Calculated properties

[optB86b-vdW] CaGa2O4 [Fd-3m], Cd substituting for Ca, 1 in 4 (remark: doubtful: it includes the strain energy of another functional's geometry): substitution energy E_sub = 3.70 eV
[HSE06 hybrid DFT] RhPtGe2 [Pmn21], Co substituting for Rh, 1 in 8: substitution energy E_sub = 1.75 eV
[PET-OMat-S (machine-learned potential)] ScPt2Zn3 [P6/mmm], Hf substituting for Sc, 1 in 6: substitution energy E_sub = 0.39 eV
[HSE06 hybrid DFT] Ba3ScHf2O9 [P-3m1], Sn_Hf, 1 in 4: substitution energy E_sub = 5.83 eV
[DFT (PBEsol)] Nb5Mo [P4/mmm], Ti substituting for Nb (site 1 of 3), 1 in 20: substitution energy E_sub = 0.18 eV
[r2SCAN+D3(BJ)] PdSnSe4 [C2/m], N substituting for Se (next to 2 Pd and 1 Sn), 1 in 24: substitution energy E_sub = 3.36 eV
[TM] In2AsSb [P1], Sn substituting for Sb (site 1 of 2), 1 in 8 (remark: doubtful: it includes the strain energy of another functional's geometry): substitution energy E_sub = 0.84 eV
[GAM] Mo3Zn2N [P4_132], P_N, 1 in 4: substitution energy E_sub = -0.10 eV
[r2SCAN+D3(BJ)] Rb3K2CuSb2 [R-3m], Ba substituting for Rb (next to 3 Cu, 4 K, 4 Rb and 3 Sb), 1 in 12 (remark: doubtful): substitution energy E_sub = 0.48 eV
[r2SCAN+SOC] Ti3Ir2Sn3 [P-62m], Hf_Ti, 1 in 9: substitution energy E_sub = -0.05 eV
[HSE06 hybrid DFT] Sc3In2Te6 [C2/m], Cd_In, 1 in 6 (remark: doubtful: it includes the strain energy of another functional's geometry): substitution energy E_sub = 0.01 eV
[r2SCAN meta-GGA] FeCo7Ni4 [Cm], Mn_Ni (next to 3 Co, 2 Fe and 7 Ni), 1 in 12: substitution energy E_sub = -0.02 eV